Simulation summary

[r²SCAN ΔSCF] alpha-Al₂O₃, P-for-Al substitution, charge -4, atom: O with 3 Al at 1.76 to 2.02 Å, 1 P at 1.81 Å and 1 O at 2.22 Å, 1.8 Å from the defect (remark: such values missed their lab check): change in oxygen 1s binding energy from its perfect-crystal value = -2.39 eV, initial-state O 1s binding-energy shift with respect to the pristine crystal = -2.09 eV, screening contribution to the O 1s binding-energy shift with respect to the pristine crystal = -0.30 eV
[PBEsol ΔSCF on HSE06 geometries] amorphous SiO2 on amorphous InGaZnO4, O atom (bonded to 2 Si at 1.61 to 1.64 Å with an angle of 140°; 1.9 Å into the amorphous SiO2 from the interface) in a stack (remark: atoms' shifts narrowly missed their lab check; one small model of the interface; includes this model's interface dipole): O 1s chemical shift from the average binding energy in the bulk-like region of the amorphous InGaZnO₄ = 1.32 eV, initial-state contribution to the O 1s core-level shift relative to the mean line inside the amorphous InGaZnO₄ = -0.32 eV, O 1s final-state shift vs. the mean BE inside the a-InGaZnO₄ layer = 1.64 eV
[r²SCAN ΔSCF on HSE06 geometries] SiO2 on Si(001) (model 4), O atom (bonded to 2 Si at 1.62 to 1.66 Å with an angle of 132°; 3.5 Å from the defect's centre; 1.2 Å into the amorphous SiO2 from the interface) at a Si dangling bond (backed by three Si, a model of the Pb1 centre) (charge -1; 0.5 Å into the Si from the interface) in a stack (remark: atoms' shifts narrowly missed their lab check; one small model of the interface): ΔBE (O 1s, same atom, with defect minus without) = -0.68 eV
[PBEsol ΔSCF on HSE06 geometries] SiO₂/Si₀.₇₅Ge₀.₂₅(001) system with the in-plane lattice parameter fixed to that of Si, O atom (bonded to 2 Si at 1.63 to 1.65 Å with an angle of 132°; 3.3 Å from the defect's centre; 1.8 Å into the amorphous SiO2 from the interface) at an O vacancy (charge 0; 0.3 Å into the Si0.75Ge0.25 from the interface) in a stack (remark: atoms' shifts narrowly missed their lab check; one small model of the interface; the alloy is an ordered stand-in): ΔBE (O 1s, same atom, with defect minus without) = 0.03 eV, initial-state part of the defect-induced O 1s BE shift (same atom, with vs. without the defect) = 0.06 eV, core-hole screening contribution to the O 1s shift with respect to the same atom in the absence of the defect = -0.03 eV
[r²SCAN ΔSCF] Ga1 In1 O4 Zn1 in P2/m, Ga on the Zn site adjacent to a Zn-site vacancy, Ga and Zn ordered in rows, charge -1, atom: O with 3 Ga at 1.85 to 2.03 Å, 2.0 Å from the defect (remark: such values missed their lab check): O 1s XPS chemical shift vs. the equivalent site in the defect-free crystal = -0.40 eV, ΔE_B(O 1s) relative to the perfect-crystal O site average = -0.14 eV, O 1s initial-state CLS vs. the equivalent site in defect-free bulk = -0.52 eV, core-hole screening component of the oxygen 1s XPS chemical shift vs. the same crystallographic site in the defect-free crystal = 0.12 eV
[r²SCAN ΔSCF] amorphous ternary oxide containing indium and zinc in a mole ratio of 1 to 1, O atom (of those within 4 Å) whose 1s level changes most at an O vacancy holding one H (charge -1; with two electrons trapped on metals) (remark: not checked against measurements; a learned potential made the glass; without the cell's charged background, about 0.2 eV higher per unit of positive charge; most sites may ionize in a larger cell; some sites aren't minima in HSE06; most sites are probably less stable than at charge +1): site-averaged O 1s CLS (5 sites, site BE minus mean O BE in the defect-free film) = -0.40 eV, O 1s BE shift vs. the defect-free film's O mean (lowest of 5 sites) = -1.43 eV, O 1s binding energy minus its mean over O atoms in the defect-free film, highest of 5 sites = 0.16 eV
[r²SCAN ΔSCF on r²SCAN+rVV10 geometries] hydroxylated m-ZrO₂(1̄11) at a bridging OH coverage of 4.5 nm⁻², O atom (in CH3O3S; bonded to S, and to Zr of the surface; one of 3 alike) of the adsorbed product of the step OH* + MeSO3H → O3SMe* + H2O, at a coverage of 0.75/nm² (remark: not checked against measurements; the product may have lower forms): O 1s binding energy shift relative to O bonded to S in gas-phase methanesulfonic acid = -1.27 eV, initial-state part of the O 1s shift (relative to O bonded to S in gaseous MeSO3H) = 0.41 eV, final-state (screening) part of the O 1s shift (relative to O bonded to S in gaseous MeSO3H) = -1.68 eV
[LAK ΔSCF on r²SCAN geometries] amorphous multicomponent oxide with In, Ga and Zn cations in a mole ratio of 4:2:3, O atom (neighbours Ga at 1.81 Å (which has 4 O), Ga at 1.87 Å (4 O), Ga at 1.91 Å (4 O); 2.42 Å from the defect) at an O vacancy (charge +2; the missing O was bonded to 2 In and 2 Ga; nearest metals Ga at 2.3 Å, In at 2.3 Å, Ga at 2.6 Å, In at 2.6 Å and In at 3.4 Å) (remark: not checked against measurements; a learned potential made the glass; without the cell's charged background, about 0.2 eV higher per unit of positive charge): O 1s core-level shift (CLS) from the mean O binding energy in the pristine film = 1.52 eV